LaCu2Al3 (P6/mmm), neutral Al-on-Cu antisite, 72-atom cell, from the pure elements
functional: r2SCAN+SOC
remark: doubtful: it includes the strain energy of another functional's geometry
defect formation enthalpy ΔH_f: 0.59 eV

AlB2-type YB2 (P6/mmm), Cd substituting for Y, 1 in 8
functional: HSE
ΔE_sub: 3.01 eV

Mg3Au2In (P4/mmm)
functional: r²SCAN
average volume per atom: 19.2 Å³ per atom

Sc₃RhGa₃Si₂ (P31m), lanthanum incorporated on the scandium sublattice (La_Sc), 1 in 9
functional: SOGGA
electronic DOS in a window of about ±0.4 eV centered on the Fermi energy: 0.352 states/eV per atom

TiAuAl (P6̄m2)
functional: r²SCAN
formation enthalpy: -0.51 eV per atom

(112̄0)-oriented MgCuP surface (P6₃mc), 5.9 Å film
functional: PET-MAD-S 1.6 (machine-learned potential)
remark: doubtful: the cells may differ in a second way, such as a distortion that only some of them made, so their differences needn't come from the stated change
surface energy γ: 0.92 J m⁻²

TbNiSb₂ (P4/nmm)
functional: GGA-PBEsol
average volume per atom: 21.3 Å³ per atom

ordered Hf₀.₇₅Ti₀.₂₅C (Cmce)
functional: PBEsol+DMFT
max. long-lived d moment (PM state): 0.000 μB
maximum short-time (τ = 0) d-shell moment: 1.458 μB
mass enhancement m*/m: 1.021